Simulation summary

1. NaLiAu (space group Pnma): r2SCAN, for the best-conducting or the mean polarisation energy of the lowest-lying plasmon mode for the most conducting or the mean polarization 2.94 eV
2. LiInI (space group P-1), wavelength: 633, thickness: 10: r2SCAN+rVV10, for the best-conducting or the mean polarisation energy of the lowest-lying plasmon mode for the most conducting or the mean polarization 3.72 eV
3. BaBi3Po6 (space group R-3m): r2SCAN+rVV10, for the best-conducting or the mean polarisation (remark: above a zero of ε1 at 0.37 eV that is too damped to count) energy of the lowest-lying plasmon mode for the most conducting or the mean polarization 13.15 eV
4. CaMg2Pd2 (space group I4/mmm): r2SCAN, for the best-conducting or the mean polarisation energy of the lowest-lying plasmon mode for the most conducting or the mean polarization 7.95 eV
5. Li5Hg3 (space group P6_3/mcm), wavelength: 633, thickness: 10: PBEsol, for the best-conducting or the mean polarisation energy of the lowest-lying plasmon mode for the most conducting or the mean polarization 6.62 eV
6. Zr2CTe2 (space group P-3m1): r2SCAN+rVV10, for the best-conducting or the mean polarisation energy of the lowest-lying plasmon mode for the most conducting or the mean polarization 18.29 eV
7. rutile-type IrO2: r2SCAN, for the best-conducting or the mean polarisation (remark: above a zero of ε1 at 1.79 eV that is too damped to count) energy of the lowest-lying plasmon mode for the most conducting or the mean polarization 8.73 eV
8. ThNi2Si2 (space group I4/mmm): r2SCAN, for the best-conducting or the mean polarisation (remark: above a zero of ε1 at 1.31 eV that is too damped to count) energy of the lowest-lying plasmon mode for the most conducting or the mean polarization 16.62 eV
9. Ca5Ga2N4 (space group Cmce): r2SCAN, for the best-conducting or the mean polarisation energy of the lowest-lying plasmon mode for the most conducting or the mean polarization 1.55 eV
10. perovskite Ti3AlC: r2SCAN, for the best-conducting or the mean polarisation energy of the lowest-lying plasmon mode for the most conducting or the mean polarization 17.05 eV
11. Ba2Pd4Sb2S (space group P-3m1): r2SCAN, for the best-conducting or the mean polarisation energy of the lowest-lying plasmon mode for the most conducting or the mean polarization 11.49 eV
12. Lu3B2N2 (space group R-3m): r2SCAN, for the best-conducting or the mean polarisation energy of the lowest-lying plasmon mode for the most conducting or the mean polarization 17.88 eV
13. TiReMn (space group P-3m1): r2SCAN, for the best-conducting or the mean polarisation (remark: above a zero of ε1 at 0.55 eV that is too damped to count) energy of the lowest-lying plasmon mode for the most conducting or the mean polarization 10.61 eV
14. Y2MgPd2 (space group P4/mbm), wavelength: 633, thickness: 10: PBEsol, for the best-conducting or the mean polarisation energy of the lowest-lying plasmon mode for the most conducting or the mean polarization 10.72 eV
15. Ca2PtCd (space group Fm-3m): r2SCAN, for the best-conducting or the mean polarisation (remark: above a zero of ε1 at 4.41 eV that is too damped to count) energy of the lowest-lying plasmon mode for the most conducting or the mean polarization 9.25 eV
16. KBa2Cu3P3 (space group P-6m2): r2SCAN+rVV10, for the best-conducting or the mean polarisation energy of the lowest-lying plasmon mode for the most conducting or the mean polarization 1.38 eV
17. CsTaTe3 (space group P63/mmc): r2SCAN+rVV10, for the best-conducting or the mean polarisation energy of the lowest-lying plasmon mode for the most conducting or the mean polarization 11.99 eV
18. BaSi3 (space group P6_3/mmc): r2SCAN+rVV10, for the best-conducting or the mean polarisation energy of the lowest-lying plasmon mode for the most conducting or the mean polarization 12.39 eV
19. BaRe2P2 (space group I4/mmm): r2SCAN, for the best-conducting or the mean polarisation energy of the lowest-lying plasmon mode for the most conducting or the mean polarization 8.07 eV
20. Cu2Al3 (space group P-3m1): r2SCAN, for the best-conducting or the mean polarisation energy of the lowest-lying plasmon mode for the most conducting or the mean polarization 16.37 eV
21. Li19Nb3Ru2Te6 (space group P4mm), wavelength: 633, thickness: 10: PBEsol, for the best-conducting or the mean polarisation (remark: above a zero of ε1 at 1.54 eV that is too damped to count) energy of the lowest-lying plasmon mode for the most conducting or the mean polarization 12.53 eV
22. Mg2Si (space group Pnma): r2SCAN, for the best-conducting or the mean polarisation energy of the lowest-lying plasmon mode for the most conducting or the mean polarization 13.92 eV
23. Y4PdAg3 (space group Im-3m): r2SCAN, for the best-conducting or the mean polarisation (remark: above a zero of ε1 at 2.77 eV that is too damped to count) energy of the lowest-lying plasmon mode for the most conducting or the mean polarization 11.52 eV
24. Sr2In (space group Pnma): r2SCAN, for the best-conducting or the mean polarisation (remark: above a zero of ε1 at 0.93 eV that is too damped to count) energy of the lowest-lying plasmon mode for the most conducting or the mean polarization 9.78 eV